DFT results

[revPBE] Fe₂PdNiB₂ [Fmm2], lattice parameters set to Fe₂CoNiB₂ values: net magnetic moment μ = 0.64 μ_B/atom
[PBE] Ni₄Si₂P [Pnma]: net magnetic moment μ = 0.00 μ_B/atom
[RPBE] nickel, -2.25% strain along [110], no Poisson relaxation: net magnetic moment μ = 0.66 μ_B/atom [measured: unstrained Ni (fcc, Fm-3m): saturation moment per atom = 0.62 μB]
[PBEsol] CoSnS₃ [R3c], FM: net magnetic moment μ = 0.17 μ_B/atom